Computed values

According to DFT-r2SCAN, an O atom (bonded to 2 In and 2 Ga; 3.80 Å from the defect) at interstitial H (charge -1; as H on metal; nearest metals Ga at 1.9 Å, In at 1.9 Å, Ga at 3.2 Å, Ga at 3.2 Å and Ga at 3.4 Å) in amorphous InGaZnO4 (remark: such values missed their lab check; a learned potential made the glass; usually not the lowest form at this charge; includes a lasting rearrangement of the glass) has a ¹⁷O NMR quadrupolar coupling parameter C_Q of 2.70 MHz and a quadrupolar asymmetry parameter ηQ of 0.32.